According to LAK on r2SCAN geometries, an O atom (neighbours Zn at 2.01 Å (which has 5 O), Zn at 2.05 Å (4 O), In at 2.16 Å (5 O), In at 2.16 Å (4 O); 3.52 Å from the defect) at an O vacancy (charge +1; the missing O was bonded to 3 In and 1 Zn; nearest metals In at 1.9 Å, Zn at 2.2 Å, In at 2.5 Å, In at 2.8 Å and In at 2.9 Å) in amorphous InGaZnO4 of low density (5.53 g/cm³) (remark: not checked against measurements; a learned potential made the glass; this form is never the stable one in HSE06) has an isotropic ¹⁷O hyperfine constant a_iso of -85.0 MHz, a principal value of A(¹⁷O) with the smallest magnitude of -73.0 MHz, an intermediate-magnitude principal value of the ¹⁷O hyperfine tensor of -73.0 MHz and a principal ¹⁷O hyperfine coupling constant of largest magnitude of -109 MHz.